First-principles data

transition-state theory on rev-vdW-DF2//r²SCAN+rVV10 (no better than guessing on published processes) gives the initial uptake of tricarbonyl(trimethylenemethane)ruthenium after the inhibitor (dimethylamino)trimethylsilane (100 Pa; a layer with a one-molecule gap in each cell wherever it stays) on bare Ru(0001) versus 4H-SiC(0001), with one OH on each top Si atom (10 Pa precursor partial pressure) (remark: this method missed its lab check on sticking probabilities; first steps on ideal surfaces, not a film's selectivity; this approach missed its lab check on selectivity; uptake on Ru(0001) may be too high; uptake on hydroxylated SiC may be too high) a base-10 logarithm of the Ru(0001)-to-hydroxylated-SiC uptake rate ratio at 150 °C of 22.6, a base-10 logarithm of the Ru(0001)-to-hydroxylated-SiC uptake rate ratio at 250 °C of 19.0 and a base-10 logarithm of the Ru(0001)-to-hydroxylated-SiC uptake rate ratio at 350 °C of 16.5.